Computed values

- WSi2 [I4/mmm], Mg migration by the interstitial mechanism: r2SCAN meta-GGA transition-state magnesium magnetic moment 0.0 μ_B, V_rel (saddle point) 28.6 Å3, d_min(Mg-Si) at the TS 2.31 Å, d_min(Mg-W) at the TS 2.47 Å